Simulation summary

r2SCAN+D4, averaged at 300 K predicts that CdCl2-type CdBr2 (space group R-3m) has a mean hole effective mass mh* of 1.50 m0.